tetragonal Mg₂Sc₂InGaC₄ (I4̄2m, No. 121) by PET-OMat-S (machine-learned potential) (remark: doubtful: the cell and its end members may not have kept one structure) → energy of mixing from MgScInC2 and MgScGaC2 in the P-4m2 structure 5.366 meV/atom